Calculated properties

crystal  symmetry  theory  result
CsSrMn2I8  P-3  r2SCAN+U+rVV10  N(EF) with SOC 0.55 per eV per atom
Y5Ir19P12  P-62m  r2SCAN meta-GGA  N(EF) with SOC 0.35 per eV per atom; cohesive energy with SOC 5.93 eV per atom
Sr2Pt5Zn5  Pmmm  r2SCAN meta-GGA  N(EF) with SOC 0.32 per eV per atom
CaAu3Bi  Cmcm  r2SCAN meta-GGA  N(EF) with SOC 0.43 per eV per atom
CaAu2In2  P2_1/m  r2SCAN meta-GGA  N(EF) with SOC 0.29 per eV per atom
La2RhPt3As4  P-4m2  r2SCAN meta-GGA  N(EF) with SOC 0.38 per eV per atom
Hf4ZnGe  P4/mcc  r2SCAN meta-GGA  N(EF) with SOC 0.89 per eV per atom
TiTa2Al2  P4/mbm  r2SCAN meta-GGA  N(EF) with SOC 0.56 per eV per atom; cohesive energy with SOC 5.62 eV per atom
Sc3Ir3Ge2Si  P-62m  r2SCAN meta-GGA  N(EF) with SOC 0.26 per eV per atom
CsTlRu2O8  C2/m  r2SCAN meta-GGA  N(EF) with SOC 0.15 per eV per atom
ordered Hf0.5Ti1.5Ru  P4/mmm  r2SCAN meta-GGA  N(EF) with SOC 0.67 per eV per atom; cohesive energy with SOC 5.89 eV per atom
ordered LiMg1.5Cd0.5Au  P-4m2  r2SCAN meta-GGA  N(EF) with SOC 0.30 per eV per atom
Ti2Ta2Nb3  C2/m  r2SCAN meta-GGA  N(EF) with SOC 1.57 per eV per atom; cohesive energy with SOC 6.15 eV per atom
ScHfIn2  Cmmm  r2SCAN meta-GGA  N(EF) with SOC 0.51 per eV per atom
La2Au3ZnGa4  P-4m2  r2SCAN meta-GGA  N(EF) with SOC 0.40 per eV per atom
Y3CoAl3Sn2  P-62m  r2SCAN meta-GGA  N(EF) with SOC 0.32 per eV per atom
Ni4IrCu3  P2/c  r2SCAN meta-GGA  N(EF) with SOC 0.86 per eV per atom; cohesive energy with SOC 4.48 eV per atom
CoNbTe5  Cmcm  r2SCAN+rVV10  N(EF) with SOC 0.41 per eV per atom
CaIrZn3  P4/nmm  r2SCAN meta-GGA  N(EF) with SOC 0.39 per eV per atom; cohesive energy with SOC 2.94 eV per atom
Ca2Ir2Zn  Immm  r2SCAN meta-GGA  N(EF) with SOC 0.49 per eV per atom; cohesive energy with SOC 4.17 eV per atom
Fr2CmO3  Cmc2_1  r2SCAN meta-GGA  N(EF) with SOC 0.66 per eV per atom
Pd15AgSn4  P4/mmm  r2SCAN meta-GGA  N(EF) with SOC 0.59 per eV per atom
NaSrPt6B2  P6/mmm  r2SCAN meta-GGA  N(EF) with SOC 0.30 per eV per atom
BaIrAl6  P4/mmm  r2SCAN meta-GGA  N(EF) with SOC 0.37 per eV per atom